Simulation summary

formula, space group, system, functional, average outward breathing displacement of the defect's nearest neighbours [Å], maximum change in position of a host atom [Å]
Sn2S3Se, P3m1, "neutral S vacancy (site 2 of 6), 36-atom cell", PBE+D3(BJ), 0.052, 0.672
SnSi2Ge3, I-4m2, "neutral Sn vacancy, 30-atom cell", DFT-PBEsol, -0.493, 0.587
Sb2SSeI2, Pmn21, "neutral Sb-on-S antisite, 24-atom cell", PBE+D3(BJ), 0.085, 0.212
Al3AsP2, P3m1, "neutral vacant aluminum site (next to 3 As and 1 P), 24-atom cell", DFT-r2SCAN, -0.056, 0.059